First-principles data

free-standing (010) slab of polar orthorhombic (Pca21) Hf$_{0.5}$Zr$_{0.5}$O$_{2}$ with 12 cation layers, polar c axis, layer-by-layer Hf/Zr ordering, no adsorbates
functional: r2SCAN+rVV10
remark: not checked against measurements
effective coordination number in cation layer 1 (counted from the surface, mean of both faces): 5.4
effective coordination number in cation layer 2 (counted from the surface, mean of both faces): 6.8
effective coordination number in cation layer 3 (counted from the surface, mean of both faces): 6.8
effective coordination number in cation layer 4 (counted from the surface, mean of both faces): 6.8
effective coordination number in cation layer 5 (counted from the surface, mean of both faces): 6.8
effective coordination number in cation layer 6 (counted from the surface, mean of both faces): 6.8

substrate-free HfO$_{2}$ film 3 cation layers thick, cut parallel to the (101) plane of the tetragonal P42/nmc crystal, indices defined for lattice constants 3.6, 3.6, 5.2 Å, nothing adsorbed
functional: r2SCAN+rVV10
remark: not checked against measurements
effective coordination number in cation layer 1 (counted from the surface, mean of both faces): 6.3
effective coordination number in cation layer 2 (counted from the surface, mean of both faces): 7.3

unsupported ultrathin film of rutile-phase GeO$_{2}$ (P42/mnm) consisting of 3 cation planes parallel to (101), clean surface
functional: r2SCAN+rVV10
remark: not checked against measurements; it may have no barrier to the lower form; only metastable
effective coordination number in cation layer 1 (counted from the surface, mean of both faces): 4.0
effective coordination number in cation layer 2 (counted from the surface, mean of both faces): 6.0

free-standing (010) slab of polar orthorhombic (Pca21) ZrO$_{2}$ with 6 cation layers, c as the polar axis, uptake of 1 HCl per surface in a 27 Å² cell
functional: r2SCAN+rVV10
remark: not checked against measurements
effective coordination number in cation layer 1 (counted from the surface, mean of both faces): 6.3
effective coordination number in cation layer 2 (counted from the surface, mean of both faces): 6.8
effective coordination number in cation layer 3 (counted from the surface, mean of both faces): 6.8